Crystal & Space group & Functional & Remark & top zone-centre optical mode [cm⁻¹] \\
\hline
In2WBr6 & Fm-3m & BEEF-vdW & without LO-TO splitting & 204 \\
ScTi2N3 & P-3m1 & PBEsol & without LO-TO splitting & 582 \\
ScBiTe & P4/nmm & LDA & without LO-TO splitting & 212 \\
C10Br22 & P-1 & HSE06+D3(BJ) & doubtful: the cells may differ in a second way, such as a distortion that only some of them made, so their differences needn't come from the stated change; without LO-TO splitting & 1608 \\